SnRhTe [No. 14], (010) in-plane biaxial strain of +3%, no out-of-plane cell relaxation | HSE06 hybrid DFT | calculated minimum direct energy gap: 0.686 eV | strain energy: 27.42 meV atom⁻¹ | ⟨σ<sub>∥</sub>⟩ (tension positive): 6.371 GPa
IrPtNi2Al4 [I4mm], +3% uniaxial strain along [110] | HSE12s+SOC | calculated energy band gap: 0.00 eV